crystal	space group	system	functional	remark	result	measured
NbVReMoB4	Amm2	+1% isotropic strain within the (100) plane	PET-OMAD-S (machine-learned potential)	-	average volume per atom 10.1 Å3/atom	-
GeSb4STe6	P-3m1	-	optB88-vdW	doubtful: the gap is so narrow that the bands may be inverted	harmonic mean of the directional hole effective masses 0.101 m0	-
hcp Co	P63/mmc	-1.6% uniaxial strain along [1-100]	TM	-	magnetization M 1.61 μ_B/atom	unstrained Co (P63/mmc): saturation moment per atom = 1.72 μB (from saturation magnetisation)
ordered Al0.5In0.5	Fdd2	-	PET-OMAD-S (machine-learned potential)	-	E − E(Pmma ordering) -10.90 meV per atom	-
Ru5Rh3	Im-3m	in the Ru5Co3 lattice	AM05	-	calculated band gap 0.00 eV	-
PdAg2Cu3Sn6	P3m1	-	r2SCAN	-	E_f -0.05 eV/atom	-
γ-ZrH	P42/mmc	under biaxial strain of +1.6% in the (001) plane, other dimensions fixed	PBEsol	without LO-TO splitting	highest phonon wavenumber at q = 0 (without LO–TO splitting) 1295 cm^-1	-
Zr2HgAl	P4/mmm	-	TM	-	mean density of states in a window of roughly ±0.2 eV centred on E_F 0.753 states/eV per atom; average Fermi velocity 3.858 10⁵ m/s	-
In2Ga3Al3As8	P3m1	-1.6% biaxial strain in the (10-10) plane	PET-OMat-S (machine-learned potential)	-	average volume per atom 24.6 Å3/atom	-
ordered Mg0.5Zn1.5NiSi	P3m1	-	OFR2	-	calculated band gap 0.00 eV	-
La3Ru2Ge3	C2/m	-	r2SCAN+D3(BJ)	-	average volume per atom 23.1 Å3/atom	-
MgLa2MoO6	R-3	-	AM05+SOC	-	magnetization M 0.20 μ_B/atom	-